Calculated properties

| compound | case | theory | remark | thermochemical threshold Eth(0 K) [eV] |
|---|---|---|---|---|
| gas-phase DEA reaction HfCl2I + e⁻ → HfCl2 + I⁻ | - | PBE0-D3(BJ)//ωB97X-D3(BJ) | not checked against measurements | 0.79 |
| gas-phase ion-pair formation e⁻ + EtPO3H2 → PO(OH)2⁻ + C2H5⁺ + e⁻ | parent molecule: ethylphosphonic acid | B2GP-PLYP-D3(BJ)//ωB97X-D3(BJ) | not checked against measurements | 9.56 |
| MoCl3⁻ formation by electron attachment to gas-phase MoOCl3 with loss of a neutral oxygen atom | - | PBE0-D3(BJ)//ωB97X-D3(BJ) | not checked against measurements | 3.43 |
| dissociative electron ionisation of an isolated SO molecule (products: S, O⁺, 2 e⁻) | - | CCSD(T)//ωB97X-D3(BJ) | not checked against measurements | 18.74 |
| gas-phase formation of a rearranged OAc⁺ ion via e⁻ + SnCl3(OAc) → SnCl3 + OAc⁺ + 2e⁻ | - | PBE0-D3(BJ)//ωB97X-D3(BJ) | not checked against measurements | 11.24 |
| the gas-phase dissociative ionization e⁻ + TaF4(NCO) → TaF3(NCO)⁺ + F + 2 e⁻ | - | B2GP-PLYP-D3(BJ)//ωB97X-D3(BJ) | not checked against measurements | 13.07 |
| gas-phase reaction e + RuI2 → RuI + I⁺ + 2e | - | CCSD(T)//ωB97X-D3(BJ) | not checked against measurements; includes a large, rough spin-orbit shift | 13.00 |
| gas-phase dissociative electron attachment e⁻ + SnH2(NMe3) → SnH(NMe3) + H⁻ | - | r2SCAN-D4//ωB97X-D3(BJ) | not checked against measurements | 2.01 |
| gas-phase dissociative electron attachment e⁻ + SiMe(NC4H8) → Si(NC4H8) + CH3⁻ | ligand: pyrrolidino | PBE0-D3(BJ)//ωB97X-D3(BJ) | not checked against measurements | 3.07 |
| gas-phase ion-pair dissociation e⁻ + PbH2 → PbH⁺ + H⁻ + e⁻ | - | CCSD(T)//ωB97X-D3(BJ) | not checked against measurements | 8.69 |
| dissociative electron ionisation of an isolated SnCl2(NH2) molecule into SnCl2⁺, neutral NH2 and 2 outgoing electrons | - | PBE0-D3(BJ)//ωB97X-D3(BJ) | not checked against measurements | 11.12 |
| gas-phase DEA reaction TaO2 + e⁻ → TaO + O⁻ | - | r2SCAN-D4//ωB97X-D3(BJ) | not checked against measurements | 5.62 |